{"formula": "rutile titanium(IV) oxide", "case": "titanium-site mercury, net spin 0 μB at charge +2 and 1 μB at charge +1", "xc": "DD-r2SCAN", "remark": "one charge is never the lowest (negative U); depends on the cell's size; such values missed their lab check", "vertical photoluminescence energy for electron capture at charge +2 [eV]": 1.50, "vertical defect-to-conduction-band transition energy, initial charge +1 [eV]": 3.42}